Computed values

| Formula | System | Method | Remark | Result |
|---|---|---|---|---|
| dried amorphous SiO2 with 1.4 × 10¹⁴ free OH/cm² and strained, exposed surface Si | reaction Ru(EtCp)2 → RuC14H17* + H* (Ru(EtCp)2 = bis(ethylcyclopentadienyl)ruthenium) at a full inhibitor layer of aniline (bound by aniline → C6H6N* + H*; 1.4 per nm²), 1.45 nm² supercell, gas pressure 10 Pa | transition-state theory on rev-vdW-DF2//r2SCAN+rVV10 | not checked against measurements; one patch of a glass that a learned potential made; the slab has a lower form; with estimated vibrations | Arrhenius activation energy E_a with the adsorbed state as initial state, T = 250 °C 2.21 eV; log10 of the rate constant from the adsorbed state in s⁻¹ at 250 °C -10.2; log10 of the reverse rate constant in s⁻¹ at 250 °C 4.2; log10(r_fwd / s⁻¹) per site at 250 °C, reverse reaction neglected -17.2 |
| clean (0001) surface of ruthenium | reaction HfCp(NMe2)3 → C11H22HfN3* + H* (by C-H scission; HfCp(NMe2)3 = (cyclopentadienyl)tris(dimethylamido)hafnium) at a full inhibitor layer of benzenethiol (bound by PhSH → C6H5S* + ½ H2; 1.9 per nm²), 1.57 nm² supercell, gas pressure 10 Pa | transition-state theory on rev-vdW-DF2//r2SCAN+rVV10 | not checked against measurements; the inhibitors move aside, over an unknown barrier; with estimated vibrations | Arrhenius activation energy E_a with the adsorbed state as initial state, T = 250 °C 1.06 eV; log10 of the rate constant from the adsorbed state in s⁻¹ at 250 °C -1.9; log10 of the reverse rate constant in s⁻¹ at 250 °C 7.2; log10 of the reactive sticking coefficient at 250 °C -14.7 |
| amorphous HfO2 with 6.7 OH per nm² | reaction O-H* + ZnEt2 → O-ZnEt* + C2H6 (ZnEt2 = diethylzinc) at a full inhibitor layer of aniline (bound by aniline + OH* → C6H6N* + H2O; 4.2 per nm²), less one molecule per cell,, 1.19 nm² cell, gas at 10 Pa | transition-state theory on optB88-vdW//r2SCAN+rVV10 | not checked against measurements; one patch of a glass that a learned potential made; with estimated vibrations | Arrhenius activation energy E_a with the adsorbed state as initial state, T = 250 °C 0.58 eV; log10 of the rate constant from the adsorbed state in s⁻¹ at 250 °C 6.1; log10 of the reverse rate constant in s⁻¹ at 250 °C -1.8; log10 of the reactive sticking coefficient at 250 °C -4.1 |
| pristine (100) surface of TiN | reaction Ru(EtCp)2 → C14H17Ru* + H* (by C-H scission, on the surface's metal atoms; Ru(EtCp)2 = bis(ethylcyclopentadienyl)ruthenium) at a full inhibitor layer of butanoic acid (bound by nPrCOOH → C4H7O2* + ½ H2; 5.6 per nm²), 1.78 nm² supercell, gas pressure 10 Pa | transition-state theory on r2SCAN+rVV10 | not checked against measurements; from a constrained structure, not a true saddle; with estimated vibrations | Arrhenius activation energy E_a with the adsorbed state as initial state, T = 250 °C 4.57 eV; log10 A (s⁻¹), reaction from the adsorbed state, 250 °C 13.5; log10 of the rate constant from the adsorbed state in s⁻¹ at 250 °C -30.5; log10 of the reactive sticking coefficient at 250 °C -43.8 |
| clean (110) surface of tungsten | reaction Hf(NMe2)4 → C8H23HfN4* + H* (by C-H scission; Hf(NMe2)4 = tetrakis(dimethylamido)hafnium) at a full inhibitor layer of pentanenitrile (bound by BuCN → C5H8N* + ½ H2; 2.7 per nm²), 1.48 nm² supercell, gas pressure 10 Pa | transition-state theory on r2SCAN+rVV10 | not checked against measurements; with estimated vibrations | Arrhenius activation energy E_a with the adsorbed state as initial state, T = 250 °C 0.94 eV; log10 A (s⁻¹), reaction from the adsorbed state, 250 °C 8.5; log10 of the rate constant from the adsorbed state in s⁻¹ at 250 °C -0.5; log10 of the reactive sticking coefficient at 250 °C -11.8 |
| bare Cu(111) | reaction Ru(EtCp)(dmpd) → C14H19Ru* + H* (by C-H scission; Ru(EtCp)(dmpd) = (2,4-dimethylpentadienyl)(ethylcyclopentadienyl)ruthenium) at a full inhibitor layer of aniline (bound by aniline → C6H6N* + ½ H2; 5.4 per nm²), less one molecule per cell,, 1.48 nm² cell, gas at 10 Pa | transition-state theory on optB88-vdW//r2SCAN+rVV10 | not checked against measurements; a structure isn't fully relaxed; a surface atom is drawn up, over an unknown barrier; from a constrained structure, not a true saddle; with estimated vibrations | Arrhenius activation energy E_a with the adsorbed state as initial state, T = 250 °C 2.89 eV; log10 of the rate constant from the adsorbed state in s⁻¹ at 250 °C -13.8; log10 of the reactive sticking coefficient at 250 °C -25.9 |
| clean (111) surface of iridium | reaction Ru(EtCp)2 → C14H17Ru* + H* (by C-H scission; Ru(EtCp)2 = bis(ethylcyclopentadienyl)ruthenium), 1.02 nm² supercell, gas pressure 10 Pa | transition-state theory on optB88-vdW//r2SCAN+rVV10 | r2SCAN+rVV10 missed its lab check on sticking probabilities; a higher saddle may lie on the way; crowded by its periodic images; the adsorbed molecule has a nearly broken bond; with estimated vibrations | Arrhenius activation energy E_a with the adsorbed state as initial state, T = 250 °C 0.88 eV; log10 of the rate constant from the adsorbed state in s⁻¹ at 250 °C 4.8 |
| amorphous MoO3 with 4.1 OH per nm² (a model of molybdenum's native oxide), carrying the product of O-H* + Ru(dmpd)2 → O-Ru(dmpd)* + Hdmpd | reaction Ru(dmpd)* + H2 → RuH(dmpd)* + H* (with that H on an atom that held the fragment), 1.46 nm² cell, gas at 10 Pa | transition-state theory on r2SCAN+rVV10 | not checked against measurements; from a constrained structure, not a true saddle; one patch of a glass that a learned potential made; the precursor's own reaction is doubtful; with estimated vibrations | Arrhenius activation energy E_a with the adsorbed state as initial state, T = 250 °C 1.06 eV; log10 A (s⁻¹), reaction from the adsorbed state, 250 °C 11.8; log10 of the rate constant from the adsorbed state in s⁻¹ at 250 °C 1.6; log10 of the reverse rate constant in s⁻¹ at 250 °C 1.1; log10(r_fwd / s⁻¹) per site at 250 °C, reverse reaction neglected -6.2 |